With DFT-HSE06, we obtain for Sn substituting for Al in Na2Al2SSe3 [C2] (1 in 8) a theoretical widest gap near the Fermi level of 1.454 eV, a theoretical gap between filled and empty levels of 0.640 eV, a net spin moment of the cell of 1 μB and a largest spin moment on one atom of 0.183 μB.

With HISS, we obtain for a sheet of Ta3WSe8 [Cm] (number of layers: 2) a theoretical band gap of 0.00 eV.

With OFR2, we obtain for In3BiSSeTe4 [Cm] (remark: doubtful: it includes the strain energy of another functional's geometry) an energy of mixing from In4SSeTe4 and Bi4SSeTe4 in the Cm structure of -0.654 meV/atom.

Calculations on a neutral Se-on-Cu antisite in CuMn2Se4 [Fd-3m] (28-atom cell) with HISS yield a net spin moment of the cell of 29 μB and a largest spin moment on one atom of 4.274 μB.

Calculations on VMo2B2 [P4/mbm] with DFT-PBEsol yield a volume of 10.6 Å³ per atom.

Calculations on BeNaAgSnSe4 [I-4] with MS0 yield a hole mass (harmonic mean over directions) of 1.112 m_e.

With DFT-PBEsol, we obtain for a neutral vacant oxygen site (Va(O)) (4-fold site) in MnPt3O6 [Cmmm] (simulation box of 30 atoms) (remark: not the ground state) a density of states within about 0.4 eV of the Fermi level of 0.204 states/eV per atom, a spin polarisation near the Fermi level of 31.81 %, a net spin moment of the cell of 13.06 μB and a largest spin moment on one atom of 4.057 μB.

With DFT-r2SCAN, we obtain for V4Ga3Si5 [P1] a formation energy of -0.12 eV per atom.

Calculations on the (1 1 0) surface of Zr2NbCN2 [I4/mmm] (slab thickness = 9.0 Å) with DFT (LDA) (remark: doubtful: it includes the strain energy of another functional's geometry) yield a surface energy of 1.97 J/m².

Calculations on a neutral vacant cobalt site (Va(Co)) in NbCoTe2 [P3m1] (36-atom host supercell, chemical potentials taken from the elemental phases) with r²SCAN+rVV10 yield a formation energy of 1.02 eV.

Calculations on a manganese-for-cobalt substitution (Mn(Co)) in ZrCo2Zn [Fm-3m] (1 out of 16) with SevenNet-l3i5 (machine-learned potential) yield a substitution energy of 0.43 eV.

Calculations on the (0 1 0) surface of Sc2Te3 [Immm] (slab thickness = 17.3 Å) with BEEF-vdW yield an ionization potential of 5.15 eV.

With BLYP, we obtain for La substituting for Ba in Ba2WInO6 [Fm-3m] (1 in 8) (remark: doubtful: it includes the strain energy of another functional's geometry) a substitution energy of 0.63 eV.

Calculations on RuTlF6 [R-3m] with HISS yield a theoretical band gap of 3.73 eV.

Calculations on Sr3TiAl2O9 [P-3m1] with optB88-vdW yield a density of states within about 0.4 eV of the Fermi level of 0.568 states/eV per atom.

Calculations on Ba4ZnAg3Pb4 [Imm2] with SevenNet-l3i5 (machine-learned potential) yield a volume of 34.6 Å³ per atom.

With DFT-PBEsol, we obtain for TiNbNi2 [Imma] a volume of 13.6 Å³ per atom.

With DFT-r2SCAN, we obtain for a neutral vacant lanthanum site (Va(La)) (next to 2 Ge and 1 In) in La4InGe [P21/m] (simulation box of 24 atoms) a density of states within about 0.4 eV of the Fermi level of 0.998 states/eV per atom.

With MS-B86bl, we obtain for ZrFeOs2B2 [Cmmm] a formation energy of -0.38 eV per atom.

Calculations on Ti5Si [R32] with DFT-r2SCAN yield a volume of 16.2 Å³ per atom.

Calculations on Li3Ca3Zn5Sn [Imm2] with PET-MAD-S 1.6 (machine-learned potential) yield a formation energy of -0.21 eV per atom.

With v2-sregTM, we obtain for Ti2Mo2C3 [R-3m] a density of states within about 0.4 eV of the Fermi level of 0.336 states/eV per atom.

With DFT-HSE06, we obtain for F substituting for O (site 2 of 8) in Hf3ZrO8 [Pm] (1 in 16) (remark: doubtful: it includes the strain energy of another functional's geometry) a substitution energy of 1.47 eV.

Calculations on an antimony-for-bismuth substitution (Sb(Bi)) in YZrBi [I4/mmm] (1 out of 10) with DFT-r2SCAN yield a density of states within about 0.4 eV of the Fermi level of 0.923 states/eV per atom.

With DFT-HSE06, we obtain for the (0 0 1) surface of V11Co [Immm] (slab thickness = 18.4 Å) a density of states within about 0.2 eV of the Fermi level of 0.846 states/eV per atom.

Calculations on Li substituting for Ag in Zr2AgSe4 [I41/amd] (1 in 4) with DFT-PBEsol yield a density of states within about 0.4 eV of the Fermi level of 0.430 states/eV per atom.

With r²SCAN+D4, we obtain for KLiO [Cmce] a volume of 14.4 Å³ per atom.

With PET-OMAD-S (machine-learned potential), we obtain for NbV2C [Cmcm] a bulk modulus of 235 GPa.

With DFT-PBEsol, we obtain for a silicon-for-aluminum substitution (Si(Al)) (site 1 of 2) in HfZrPd2Cu2Al2 [P-4m2] (1 out of 8) a density of states within about 0.4 eV of the Fermi level of 0.362 states/eV per atom.

With BEEF-vdW, we obtain for Y3AuZn2Ga3 [P-62m] a theoretical band gap of 0.00 eV.

With DFT (LDA), we obtain for a zinc-for-scandium substitution (Zn(Sc)) (site 1 of 3) in InSc3O6 [Cm] (11.1% Zn doping) a net spin moment of the cell of 1 μB and a largest spin moment on one atom of 0.217 μB.

Calculations on ScRu2RhGa4 [R-3m] with DFT-r2SCAN yield a density of states within about 0.4 eV of the Fermi level of 0.316 states/eV per atom.